At the mBEEF level, the (110) surface of Ca2AuGa in P4/mmm (5.0 Å film) (remark: doubtful) shows an average DOS within approximately ±0.2 eV of the Fermi level of 0.417 states/eV per atom.